First-principles data

* a-SiO<sub>2</sub> (4.1 OH/nm²), reaction Ru(C6H6)(chd) → Ru(C6H6)* + chd (Ru(C6H6)(chd) = (benzene)(1,3-cyclohexadiene)ruthenium) at a full inhibitor layer of bis(dimethylamino)dimethylsilane (bound by SiMe2(NMe2)2 + H* → SiC4H12N* + C2H7N; 2.1 per nm²), less one molecule per cell,, surface cell area 1.45 nm², p = 10 Pa: transition-state theory on r²SCAN+rVV10 (remark: not checked against measurements; from a constrained structure, not a true saddle; one patch of a glass that a learned potential made; other bonds change too; the constraint may raise the top; the reference layer relaxed to a lower form; the slab has a lower form; the true top may be higher; with estimated vibrations) log10 of the net rate per site in s⁻¹, ignoring competing reactions (150 °C) -35.4, log10 of the net rate per site in s⁻¹, ignoring competing reactions (250 °C) -28.9, log10 of the net rate per site in s⁻¹, ignoring competing reactions (350 °C) -24.4